First-principles data

Cmcm CsCuO(100) on Fm-3m HoN(100) by r2SCAN+rVV10 with HSE06 band edges (remark: 4f levels left out) → barrier height for holes going from CsCuO to HoN -0.619 eV, barrier height for electrons going from HoN to CsCuO 0.739 eV
BeB12N2 (space group C2/c, no. 15) by r²SCAN → high-frequency dielectric constant ε∞ (r2SCAN) 6.42
Fm-3m NaF(100) on P4/mmm K2PdCl4(111), fit 2 by r2SCAN+rVV10 → separation work 0.139 J m⁻², shortest interatomic distance across the interface 2.59 Å, interface dipole potential -0.809 eV
NiAl(110) on Al2O3(11−20) (corundum structure) by r2SCAN+rVV10 (remark: this method failed a lab check: a work of adhesion's change between two substrates) → ideal work of separation (W_sep) 1.42 J m⁻², work of adhesion (limited to the metal's work of cohesion) 1.42 J m⁻², wetting angle θ 107 °
In0.125Ga0.875As0.125Sb0.875/AlxGa1−xSb (x = 0.4375), coherently strained to (001)-oriented GaSb by HSE06 + SOC → barrier height for electrons going from In0.125Ga0.875As0.125Sb0.875 to Al0.4375Ga0.5625Sb 0.552 eV, barrier height for holes going from In0.125Ga0.875As0.125Sb0.875 to Al0.4375Ga0.5625Sb 0.164 eV, theoretical band gap of In0.125Ga0.875As0.125Sb0.875 0.404 eV, theoretical band gap of Al0.4375Ga0.5625Sb 1.12 eV
InAs(100)–Y3Si5 interface by r2SCAN with HSE06 band edges (remark: this method failed a lab check: a barrier's change between two contacts on one III–V crystal; this method failed a lab check: a barrier's change between two nitrides or other such compounds on Si or Ge) → Schottky barrier to the conduction band -0.564 eV, Schottky barrier to the valence band 0.813 eV
Ag on AlGaSb2(110) by r²SCAN → interface energy per unit area 0.674 J m⁻²
I4/mmm Y2BiO2(001) on Fd-3m LiZn(100) by r2SCAN+rVV10 → separation work 1.59 J m⁻², shortest interatomic distance across the interface 2.63 Å, Φ(Y2BiO2) − Φ(LiZn) 1.60 eV
SiH on PbI2 by HSE06 with r2SCAN's spin-orbit shift → theoretical band gap of PbI2 2.54 eV, theoretical band gap of SiH 2.91 eV
P6_3/mmc Ti(10-11) on top of I-42d MgGeP2(100) by r2SCAN+rVV10 → shortest interatomic distance across the interface 2.37 Å, interface dipole potential -0.664 eV
R-3m PtCoO2(01-12) on top of P2_1/c ZrO2(11-1) by r2SCAN+rVV10 with HSE06 band edges (remark: this method failed a lab check: a barrier's change between two metals on one substrate) → Schottky barrier to the conduction band 2.12 eV, Schottky barrier to the valence band 3.09 eV
Al5Ni3Ta3Hf (space group Cm, no. 8) by r²SCAN → volume per atom 14.5 A^3/atom
Fm-3m NaCl(100) on P4/nmm SrTiN2(001) by r2SCAN+rVV10 → separation work 0.864 J m⁻², shortest interatomic distance across the interface 2.65 Å, interface dipole potential 1.30 eV
Mg2PbO4 (space group P4_122, no. 91) by r²SCAN → volume per atom 12.2 A^3/atom
Lu2Ti4Ga3N3 (space group Cmcm), (010) surface by GGA-PBEsol → γ_surf 1.81 J m⁻²
P6/mmm YSi2(10-10) on top of Fm-3m MgO(100) by r2SCAN+rVV10 (remark: this method failed a lab check: work of separation) → separation work 0.473 J m⁻²
Fm-3m CeO2(110)/F-43m AlP(110) interface by r2SCAN+rVV10 with HSE06 band edges → barrier height for holes going from CeO2 to AlP -2.36 eV, barrier height for electrons going from AlP to CeO2 -1.14 eV
Fm-3m Au(111) on top of P-3m1 SrMg2N2(0001) by r2SCAN+rVV10 (remark: this method failed a lab check: work of separation) → separation work 1.46 J m⁻²
Fm-3m LiCl(100) on I-43d Bi4Si3O12(100) by r2SCAN+rVV10 → separation work 0.519 J m⁻², shortest interatomic distance across the interface 1.85 Å, interface dipole potential 0.0752 eV
Er2RuIr (space group P4/mmm), partner: Cu(001), face: (0 0 1) by r2SCAN+rVV10 → adhesion energy per unit area on Cu(001) calculated with r2SCAN+rVV10 4.17 J m⁻²
ZnS(001)–Pd interface by r²SCAN → interface energy per unit area 0.805 J m⁻²
Fm-3m NaCl(110)/I-42d AgGaS2(101) interface by r2SCAN+rVV10 with HSE06 band edges → barrier height for holes going from NaCl to AgGaS2 -2.19 eV, barrier height for electrons going from AgGaS2 to NaCl 2.22 eV
Fm-3m MgO(100) on Pbam Bi2Al4O9(010) by r2SCAN+rVV10 with HSE06 band edges → barrier height for holes going from MgO to Bi2Al4O9 0.563 eV, barrier height for electrons going from Bi2Al4O9 to MgO 3.40 eV
Ge/AlAs1−xPx (x = 0.25), coherently strained to (110)-oriented GaAs by HSE06 + SOC → barrier height for holes going from Ge to AlAs0.75P0.25 1.34 eV, theoretical band gap of Ge 0.711 eV, theoretical band gap of AlAs0.75P0.25 1.98 eV
Fm-3m Ir(111) on Pm-3n Nb3Au(111) by r2SCAN+rVV10 → separation work 5.38 J m⁻², shortest interatomic distance across the interface 2.54 Å, Φ(Ir) − Φ(Nb3Au) 1.57 eV
C2/m NbSb2(001) on P63mc AlN(10-10), fit 2 by r2SCAN+rVV10 → shortest interatomic distance across the interface 2.14 Å, interface dipole potential 0.155 eV
Fm-3m CaF2(110)/Pnnm RuSb2(110) interface, lattice match 2 by r2SCAN+rVV10 with HSE06 band edges → barrier height for holes going from CaF2 to RuSb2 -4.73 eV, barrier height for electrons going from RuSb2 to CaF2 4.24 eV
P21/c MoO2(010) on P42/mnm TiO2(100) by r2SCAN+rVV10 with HSE06 band edges (remark: this method failed a lab check: a barrier's change between two metals on one substrate) → Schottky barrier to the conduction band 0.649 eV, Schottky barrier to the valence band 2.73 eV
R-3m PdCoO2(0001) on top of Pm-3m ZrRh3(111) by r2SCAN+rVV10 → separation work 5.15 J m⁻², shortest interatomic distance across the interface 2.72 Å, Φ(PdCoO2) − Φ(ZrRh3) 0.114 eV
Fm-3m VN(100) on top of Fm-3m LiF(100) by r2SCAN+rVV10 with HSE06 band edges (remark: this method failed a lab check: a barrier's change between two metals on one substrate) → Schottky barrier to the conduction band 4.62 eV, Schottky barrier to the valence band 7.23 eV
Fm-3m Au(110) on top of Pm-3m BaSnO3(110), lattice match 2 by r2SCAN+rVV10 (remark: this method failed a lab check: work of separation) → separation work 1.29 J m⁻²
ZrN on Ge(111) by r2SCAN with HSE06 band edges (remark: this method failed a lab check: a barrier's change between two nitrides or other such compounds on Si or Ge) → Schottky barrier to the conduction band 0.282 eV, Schottky barrier to the valence band 0.371 eV